r2SCAN meta-GGA run on Ir4Ge (Cmmm) finished: volume = 15 Å³/atom
r2SCAN meta-GGA run on GdBaO3 (R-3c), interstitial F atom finished: change of the cell's net moment with one F atom added = 1 μB